LaMnTiSn2 in I-4m2 | PBEsol+SOC (remark: doubtful) | near-Fermi-level density of states (DOS, window half-width ≈ 0.2 eV): 0.806 states/eV per atom | largest local magnetic moment (spin contribution): 3.016 μB | max. abs. orbital moment on a single atom: 0.034 μB